Simulation summary

EuAgSb (space group P63/mmc)
functional: r2SCAN+rVV10
spectral reflectance R(λ) at 450 nm: 52 %
spectral reflectance R(λ) at 550 nm: 51 %
spectral reflectance R(λ) at 633 nm: 45 %
spectral reflectance R(λ) at 650 nm: 44 %

Lu13Ni6In (space group R-3m)
functional: r²SCAN
absolute value of eQV_zz/h at the indium nucleus: 23.1 MHz
highest NQR transition frequency for In: 3.85 MHz

NaTiSbO5 (space group C2/c)
functional: r2SCAN shifted to the HSE06 gap
n∞: 1.85
high-frequency relative permittivity: 3.42
refractive index n (λ = 589 nm): 1.88
Δn (long-wavelength limit): 0.070
589 nm birefringence: 0.075
reciprocal dispersive power: 36

RhPdGe2 (space group P21/m)
functional: r²SCAN
remark: metallic, and in good metals electrons carry most of the heat
ratio of bulk modulus to shear modulus: 2.64
vl: 4.97 km s⁻¹
transverse acoustic velocity: 2.50 km s⁻¹
average speed of sound: 2.80 km s⁻¹
Debye temperature TD: 334 K
κL,min: 0.89 W/m·K

Sc2IrGa5 (space group I4/mmm)
functional: r²SCAN
spectral reflectance R(λ) at 450 nm: 59 %
spectral reflectance R(λ) at 550 nm: 57 %
spectral reflectance R(λ) at 633 nm: 58 %
spectral reflectance R(λ) at 650 nm: 58 %

(C6H4O2)(C6I2F4) (space group P-1)
functional: r2SCAN+rVV10
stiffness coefficient c24: -0.8 GPa
stiffness coefficient c25: -1.3 GPa
stiffness coefficient c26: -1.9 GPa
stiffness coefficient c34: 1.6 GPa
stiffness coefficient c35: 4.3 GPa
stiffness coefficient c36: -0.7 GPa

Ba3Au3Ga2 (space group Cmcm)
functional: r²SCAN
Fermi-level density of states g(EF) in the presence of SOC: 0.60 per eV per atom

LuTiGe (space group P4/nmm)
functional: r²SCAN
absolute value of eQV_zz/h at the titanium nucleus: 1.64 MHz
highest NQR transition frequency for Ti: 0.351 MHz
Vzz at the Ge nucleus: 1.11 ×10²¹ V/m²
Ge quadrupolar asymmetry parameter ηQ: 0.00
absolute value of eQV_zz/h at the germanium nucleus: 5.24 MHz
highest NQR transition frequency for Ge: 0.873 MHz

Rb2KPuCl6 (space group P21/c)
functional: r2SCAN+rVV10
E_form: -2.40 eV per atom

Ba3Fe2PtO9 (space group P63mc)
functional: r2SCAN+U
hole effective mass in the ab plane: 5.4 m_0
mh* (∥ c): 14 m_0

Ca2Ir3Ga5 (space group Ibam)
functional: r²SCAN
ρλ along the worst axis: 29.6 ×10⁻¹⁶ Ω m²

BaPdGe3 (space group I4mm)
functional: r²SCAN
ε2^inter(0.5 eV): 59
ε2^inter(0.75 eV): 33
ε2^inter(1 eV): 32
ε2^inter(1.25 eV): 16
ε2^inter(1.5 eV): 14
ε2^inter(2 eV): 15

C16H8O10Sc2 (space group I4122)
functional: HSE
calculated band-gap energy: 4.05 eV

Ca2Co7P4 (space group Pmn21)
functional: r²SCAN
3d-projected local density of states at the Fermi level per eV per calcium atom: 0.21
3d-projected local density of states at the Fermi level per eV per cobalt atom: 0.70
3p-projected local density of states at the Fermi level per eV per phosphorus atom: 0.18

GdAuZn2 (space group Cmcm)
functional: r²SCAN
Vzz at the Gd nucleus: 8.64 ×10²¹ V/m²
Gd quadrupolar asymmetry parameter ηQ: 0.12
absolute value of eQV_zz/h at the gadolinium nucleus: 265 MHz
highest NQR transition frequency for Gd: 133 MHz
Vzz at the Zn nucleus: -2.16 ×10²¹ V/m²
Zn quadrupolar asymmetry parameter ηQ: 0.71

KAsIF3 (space group P-1)
functional: r²SCAN
electron DOS effective mass: 7.5 m_0
CB effective density of states at room temperature: 5.1e+20 cm^-3
energy difference between the first and second conduction bands: 0.07 eV
hole effective mass: 4.6 m_0
m*_DOS,h: 7.9 m_0
valence band effective density of states Nv at room temperature: 5.5e+20 cm^-3

YAt2Br (space group C2/m)
functional: r2SCAN+rVV10
effective electron mass at 9° to the a direction: 0.86 m_0
electron mass parallel to the b-axis: 1.1 m_0
electron effective mass along a direction 9° from the reciprocal axis c*: 1.9 m_0

CaGdO2 (space group R-3m)
functional: r²SCAN
mean atoms-in-molecules (AIM) basin volume for Ca: 11.7 Å3
mean atoms-in-molecules (AIM) basin volume for Gd: 16.6 Å3
mean atoms-in-molecules (AIM) basin volume for O: 14.1 Å3

Ba3Pd2In9 (space group Immm)
functional: r²SCAN
per-atom electron population of the occupied In(5p) states: 2.3
occupied In 5p band center relative to the Fermi level: -2.58 eV

BaCuSn2 (space group Cmmm)
functional: r²SCAN
g(EF): 0.44 per eV per atom

KVO2(IO3)2·H2O (space group P212121)
functional: r²SCAN
bandgap pressure coefficient αP: -52.9 meV/GPa
calculated change in band gap per unit volumetric strain: 1.33 eV
calculated slope of the minimum direct gap vs. ln(V/V0): 1.22 eV
modulus of hydrostatic compression: 25.2 GPa

Ag6TeS2 (space group C2/m)
functional: r2SCAN+rVV10
interband absorption onset energy: 0.42 eV
solar absorptance of an opaque sample: 66 %
luminous transmittance of a 10 nm thick film: 46 %
hyperbolic spectral bandwidth Δ(ħω): 0.00 eV
average interband ε₂ between 800 and 2500 nm: 2.9

SnAsTe3 (space group R3m)
functional: r2SCAN+rVV10
spectral reflectance R(λ) at 450 nm: 70 %
spectral reflectance R(λ) at 550 nm: 62 %
spectral reflectance R(λ) at 633 nm: 63 %
spectral reflectance R(λ) at 650 nm: 63 %

YbPdTl (space group P-62m)
functional: r²SCAN
unscreened plasma energy of the conduction electrons: 3.25 eV
lowest-energy plasmon: 11.14 eV
plasmonic quality factor −ε1/ε2 at 633 nm: 0.75
solar absorptance of an opaque sample: 36 %
luminous transmittance of a 10 nm thick film: 34 %
hyperbolic spectral bandwidth Δ(ħω): 0.00 eV

CoRh4Pt (space group P4/mmm)
functional: r²SCAN
g(EF): 1.41 per eV per atom

KBePO4 (space group Pna21)
functional: r²SCAN
K0: 62 GPa

Fe15O16 (space group C2/m)
functional: HSE
max abs(m) in Fe atomic spheres: 3.69 μ_B
max abs(m) in O atomic spheres: 0.11 μ_B

Sc6Rh7Al16 (space group Fm-3m)
functional: r²SCAN
stiffness coefficient c11: 211 GPa
stiffness coefficient c12: 102 GPa
stiffness coefficient c44: 94.6 GPa

ordered Ba0.75Sr0.25Pt2 (space group R3m)
functional: r²SCAN
CIE L*: 83
CIELAB a*: -8
b* (CIELAB color): 15
CIELAB chroma C*: 17

TiTa2Si6 (space group C222)
functional: r²SCAN
nearest-neighbour Si–Si distance: 2.54 angstrom
closest Ti–Si contact distance: 2.57 angstrom
closest Ta–Si contact distance: 2.61 angstrom

Ag4AuIn (space group Cmmm)
functional: r²SCAN
optical absorption per unit volume of a small spherical particle in water between 400 and 700 nm: 23 μm²/μm³
optical absorption per unit volume of a small spherical particle in water between 700 and 1350 nm: 1.4 μm²/μm³

RbMn2PuI8 (space group P-3)
functional: r2SCAN+U
absolute local spin moment on Mn including SOC: 4.47 μ_B
absolute local spin moment on Pu including SOC: 4.80 μ_B
spin contribution to the total magnetic moment with SOC: 14.86 μB per formula unit